Task: estimate the sX-LDA result for the (001) surface of CsInBr2 (space group C2/c) (13.3 Å film).
Answer: ionization potential (IP) 4.83 eV

Task: estimate the LDA result for the (11-20) surface of Ga4NP2As (space group P3m1) (9.3 Å film) (remark: doubtful: the cells may differ in a second way, such as a distortion that only some of them made, so their differences needn't come from the stated change).
Answer: ionization potential (IP) 5.12 eV

Task: estimate the vdW-DF-cx result for a (010)-oriented beta-HNSr surface (9.7 Å thick film).
Answer: ionization potential (IP) 2.95 eV

Q: What does r2SCAN+rVV10 give for a 2D form of orthorhombic AuInTe2 (space group Pccm) (4 ML)?
A: The ionization potential (IP) is 5.43 eV.